Within r2SCAN+rVV10, sodium hexachlorohafnate (C2/m) is found to have a volumetric mass density of 3.21 g/cc, a decomposition energy (negative if stable) of 216 meV per atom and an atomization energy per atom of 3.85 eV/atom.
TaMo3S6 (Pm) was studied in DFT-r2SCAN, where its volumetric mass density equals 6.42 g/cc, its decomposition energy (negative if stable) equals 49 meV per atom, its atomization energy per atom equals 5.18 eV/atom and its total DOS at the Fermi energy equals 0.17 per eV per atom.
Zn2PN3 (Cmc21) was studied in DFT-r2SCAN, where its volumetric mass density equals 5.40 g/cc, its decomposition energy (negative if stable) equals -202 meV per atom and its atomization energy per atom equals 4.00 eV/atom.
ZrBrCl (P-3m1) was studied in r2SCAN+D4, where its volumetric mass density equals 4.84 g/cc and its decomposition energy (negative if stable) equals 10 meV per atom.
LiCdAlF6 (P-31c) was studied in DFT-r2SCAN, where its volumetric mass density equals 4.26 g/cc, its decomposition energy (negative if stable) equals -12 meV per atom and its atomization energy per atom equals 4.56 eV/atom.
ThNiPN (P4/nmm) was studied in DFT-r2SCAN, where its volumetric mass density equals 8.50 g/cc, its decomposition energy (negative if stable) equals -35 meV per atom, its atomization energy per atom equals 6.07 eV/atom and its total DOS at the Fermi energy equals 0.34 per eV per atom.
NiSi3As (P-3m1) was studied in DFT-r2SCAN, where its volumetric mass density equals 4.14 g/cc, its decomposition energy (negative if stable) equals 22 meV per atom, its atomization energy per atom equals 4.54 eV/atom and its total DOS at the Fermi energy equals 0.13 per eV per atom.
NiPtO4 (P2/m) was studied in r2SCAN+rVV10, where its volumetric mass density equals 8.32 g/cc and its atomization energy per atom equals 4.47 eV/atom.